Simulation summary

Calculations on ScAlO3 (scandium aluminate) [Cm] (+1% biaxial strain in the (100) plane) with SevenNet-l3i5+D3(BJ) (machine-learned potential) yield an E_strain of 0.908 meV atom⁻¹ and an average in-plane stress (tensile positive) of 1.315 GPa. Calculations on zirconium tin oxide (ZrSnO4) [Pc] with GW (G0W0 from PBE) yield a calculated electronic band gap of 4.61 eV. Calculations on CrSSe [P3m1] (+1% biaxial strain in the (0001) plane) with rev-vdW-DF2 yield an average volume per atom of 18.4 Å^3/atom. With DFT (r2SCAN), we obtain for magnesium cadmium zinc selenide (Mg2CdZnSe4) [P4mm] a calculated minimum direct energy gap of 1.001 eV. With PET-OMAD-S (machine-learned potential), we obtain for cadmium beryllium selenide (Cd2BeSe3) [P3m1] an elastic stiffness c44 of 16.54 GPa, a polycrystalline Poisson's ratio ν (Hill average) of 0.350, a longitudinal acoustic velocity (polycrystalline average) of 3.868 km/s, a speed of sound (shear waves, polycrystal) of 1.856 km/s and an elastic-constant Debye temperature TD of 214.8 K. Calculations on La2YAl3O9 [Cmmm] (at 12 GPa) with DFT (PBEsol) yield an average volume per atom of 9.9 Å^3/atom. With DFT (PBEsol), we obtain for strontium titanium tin oxide (Sr2TiSnO6) [P4/mmm] an average volume per atom of 12.6 Å^3/atom. Calculations on ordered Ge0.75Si0.25O2 [C2] with DFT (PBE) yield a shortest O–neighbor distance in the first coordination shell of 1.635 Å and a longest O bond length in the first coordination shell of 1.769 Å. With GW (G0W0 from PBEsol), we obtain for cubic hafnium oxide (at 9 GPa) a calculated electronic band gap of 5.44 eV. As measured, HfO2 (phase not stated) at ambient pressure has a band gap of 5.65 eV (indirect). Calculations on MoS4Te4W3 [P3m1] (+2% biaxial strain in the (0001) plane, other dimensions held) with rev-vdW-DF2 yield a ⟨dNN⟩ of 2.571 Å, a shortest Mo–neighbor distance in the first coordination shell of 2.450 Å and a longest Mo bond length in the first coordination shell of 2.731 Å. Calculations on a sheet of ordered ZrS0.5Se1.5 with hybrid DFT (HSE06) yield a calculated electronic band gap of 1.09 eV. With DFT (PBE), we obtain for As3ClI2Sn6 [C2/m] (at 0.5 GPa) an average volume per atom of 30.1 Å^3/atom. With r2SCAN+D3(BJ), we obtain for magnesium zinc oxide (Mg6ZnO7) [C2/m] (remark: doubtful: it includes the strain energy of another functional's geometry) a formation energy from the elements of -2.89 eV/atom. Calculations on Cr6Fe6C [Fd-3m] with DFT (PBE) yield an average volume per atom of 10.8 Å^3/atom. With DFT-LDA, we obtain for ordered Mg0.5Hg0.5S [R3m] (-3.6% biaxial strain in the (0001) plane) an average volume per atom of 22.5 Å^3/atom. With DFT (PBE), we obtain for iridium zinc boride (Ir2ZnB2) [I4/mmm] (-3.6% biaxial strain in the (001) plane) a min. optical phonon freq. at Γ (imag. as negative) of 123.4 cm-1. With DFT (PBEsol), we obtain for RhCoCuAl [F-43m] a D_calc of 8.675 g/cc, a ⟨dNN⟩ of 2.503 Å, an a-axis length of 5.781 Å and an average Rh-site bond length (8 nearest neighbors) of 2.503 Å. Calculations on the Mg-Al compound MgAl [P2/m] (-0.5% uniaxial strain along [001]) with DFT-LDA (remark: doubtful) yield a N(E) within ~0.2 eV of EF of 0.444 states/eV per atom. Calculations on ordered TaGe0.5Si1.5 [Amm2] with PW91 yield a N(E) within ~0.2 eV of EF of 0.280 states/eV per atom. With DFT (PBE), we obtain for the Co-Mo compound CoMo3 [Immm] (on the lattice of WMo3) a N(E) within ~0.2 eV of EF of 1.010 states/eV per atom, an avg. Fermi velocity vF of 3.744 10⁵ m/s, a spin polarisation near the Fermi level of -5.70 % and a largest local magnetic moment (spin contribution) of 1.489 Bohr magnetons. With DFT (PBE), we obtain for LaYO3 (lanthanum yttrium oxide) [P3m1] a formation energy from the elements of -3.44 eV/atom. With MACE-MPA-0+D3(BJ) (machine-learned potential), we obtain for potassium lithium niobium oxide (KLiNb2O6) [R3] (remark: doubtful: it relaxed to a cell whose proportions differ from the given one's by over 8%) a formation energy from the elements of -2.60 eV/atom. Calculations on the Ru-Fe compound RuFe [R-3m] with LAK (remark: not the ground state; doubtful: it includes the strain energy of another functional's geometry) yield a formation energy from the elements of 0.23 eV/atom. Calculations on AsGaInSb [R3m] with SevenNet-0 (machine-learned potential) yield an average volume per atom of 29.8 Å^3/atom.